Calculated properties

Task: estimate the HSE06@PBE result for SiZr2GeO8 in Pmm2 (pressure: 1 GPa).
Answer: calculated smallest direct gap 3.136 eV

Q: What does GGA-PBE give for Sr2FeOsO6 in Fm-3m ((111) in-plane biaxial strain of -1.5%) (remark: doubtful)?
A: The net moment is 0.5 μB per atom.

Q: What does r²SCAN give for SnGeSi2Te8 in P3?
A: The density is 3.532 g/cm³, the mean distance to the nearest neighbour is 2.550 Å, the lattice constant a is 7.059 Å, the lattice constant c is 13.82 Å and the mean distance from the Te site to its first shell of neighbours is 2.565 Å.

Q: What does GGA-PBEsol give for In2GaAlAs3P in Cm (-1.2% biaxial strain in the (001) plane)?
A: The mean electron mass is 0.04 electron masses.

Q: What does WC give for Ta5NbRu6 in C2/m (pressure: 2 GPa)?
A: The density of states within about 0.4 eV of the Fermi level is 0.841 states/eV per atom.

Q: What does PW91 give for ScAlN2 in P4/mmm ((100) in-plane biaxial strain of +3%) (remark: doubtful)?
A: The mean electronic relative permittivity is 9.582 and the long-wavelength refractive index (mean over directions) is 3.095.

Task: estimate the PET-OMat-S (machine-learned potential) result for Sr3PBi in P-6m2.
Answer: lowest optical phonon at the zone centre (negative if imaginary) 40.95 cm⁻¹

Q: What does vdW-DF2 give for CaSrZr2O6 in Amm2?
A: The hole mass (harmonic mean over directions) is 1.701 m_e.

Q: What does GFN1-xTB (tight binding) give for Si4C3Ge in Pmm2 (pressure: 6 GPa)?
A: The volume is 14 Å³ per atom.

Q: What does PBE+D3(BJ) give for W2NbReS8 in P3m1?
A: The density of states within about 0.4 eV of the Fermi level is 0.373 states/eV per atom, the spin polarisation near the Fermi level is 7.68 % and the largest spin moment on one atom is 0.285 μB.

Q: What does revTPSS give for PdCo in R-3m (remark: not the ground state)?
A: The energy of formation is 0.2 eV per atom.

Q: What does LAK give for Ba2BiTaO6 in Pmm2?
A: The mean electron mass is 1.40 electron masses.

Task: estimate the GGA-PBEsol result for Ag2VNbO6 in Fm-3m (remark: without LO-TO splitting).
Answer: top optical phonon 896 cm⁻¹

Q: What does GGA-PBE give for GeZrTi2O8 in I-4m2 (in the unit cell of HfZrTi2O8)?
A: The mean electron mass is 0.85 electron masses.

Task: estimate the r²SCAN result for beta-Pd3Mg.
Answer: density of states within about 0.2 eV of the Fermi level 0.872 states/eV per atom and mean Fermi velocity 3.362 10⁵ m/s

Task: estimate the HSE result for a 2D sheet of ZrSSe (strained +1% along both in-plane axes).
Answer: calculated band gap 1.5 eV